Simulation summary

We ran HSE on a boron substitutional on carbon complexed with a phosphorus substitutional on silicon (B(C)–P(Si)) in 3C-SiC in F-43m, cubic (most stable geometry for each charge state) (remark: not checked against measurements) and found that its relaxation volume (charge +1, Fermi level at the valence band top) is 2.2 Å³, its relaxation volume (charge +1, Fermi level at the conduction band bottom) is 1.8 Å³, its slope of the formation energy with tensile biaxial strain in the (001) plane (charge +1, Fermi level at the valence band top, minimum over orientations) is -65 meV/%, its slope of the formation energy with tensile biaxial strain in the (001) plane (charge +1, Fermi level at the valence band top, maximum over orientations) is 4 meV/%, its slope of the formation energy with tensile strain under uniaxial stress along [110] (charge +1, Fermi level at the valence band top, minimum over orientations) is -41 meV/% and its slope of the formation energy with tensile strain under uniaxial stress along [110] (charge +1, Fermi level at the valence band top, maximum over orientations) is 46 meV/%.